| Formula | Symmetry | System | Theory | Remark | Result |
|---|---|---|---|---|---|
| AgLa₃Mg₂ | No. 12 | La-site Y (Y(La)) (next to 4 Ag, 6 La and 4 Mg), site fraction 1/12 | HISS | - | N(E) within ~0.4 eV of EF 0.795 states/eV per atom |
| ZnCrNiO4 | Imma | S substituting for O (next to 1 Cr, 2 Ni and 1 Zn), 1 in 16 | r²SCAN+rVV10 | doubtful: it includes the strain energy of another functional's geometry | substitutional energy 2.53 eV |
| CdSeO₄ (1 0 0) | No. 31 | d_slab = 6.6 Å | DFT-r2SCAN | - | E_vac − E_VBM 8.20 eV |
| Sc₂NO (0 0 1) | No. 15 | d_slab = 4.4 Å | r²SCAN+D3(BJ) | - | calculated band gap 0.00 eV |
| Bi₂IrSc₄ | No. 15 | - | DFT-r2SCAN | - | unit-cell parameter a 12.41 Å; unit cell dimension b 11.09 Å; lattice constant c 5.577 Å |
| PbNiSr₃O₆ | No. 167 | O-site S (S(O)), site fraction 1/24 | DFT-HSE06 | - | calculated largest energy gap near the Fermi level 1.974 eV; calculated gap between the highest occupied and lowest unoccupied levels 1.974 eV; total spin moment per cell 8 Bohr magnetons; maximum site-projected spin moment 1.705 Bohr magnetons |
| Mo₂WS₆ | No. 8 | isolated sheet, 4-layer | r²SCAN+D3(BJ) | - | mean distance to the closest neighbouring atom 2.400 Å; out-of-plane distance between the outermost atoms 21.57 Å; mean interlayer spacing ⟨d⟩ 6.154 Å |
| ZnAg₂Sr (112̄0) | No. 166 | d_slab = 9.1 Å | WC | - | N(E) within ~0.2 eV of EF 0.385 states/eV per atom |
| Zn₂Ag₃La | No. 194 | - | vdW-DF-C09 | - | N(E) within ~0.4 eV of EF 0.494 states/eV per atom |
| IrRu₃Hf₄ | No. 139 | - | DFT-PBEsol | without LO-TO splitting | highest-frequency Γ mode without LO–TO splitting 200 cm^-1 |
| InPdTiMg | No. 99 | neutral Ti-on-In antisite defect (Ti(In)), calculated in a cell of 32 atoms | DFT-r2SCAN | - | N(E) within ~0.4 eV of EF 0.755 states/eV per atom |
| AuBa₃ (112̄0) | No. 166 | d_slab = 6.9 Å | MVS | - | WF 2.34 eV |
| AuIrHf₄ (1 1 0) | No. 123 | d_slab = 6.8 Å | DFT-r2SCAN | - | N(E) within ~0.2 eV of EF 0.911 states/eV per atom |
| Cu₄Au₅ | - | (001)-oriented slab, ca. 7 Å thick, outermost gold exchanged for zinc | DFT-HSE06 | - | WF 4.01 eV |
| ZrCu₂F₈ (1 0 1) | No. 97 | d_slab = 9.4 Å | DFT-HSE06 | - | magnetic moment 0.18 μ_B/atom |
| Ti₂ZrScP₂ (1 0 0) | No. 107 | d_slab = 3.7 Å | DFT (LDA) | - | WF 3.65 eV |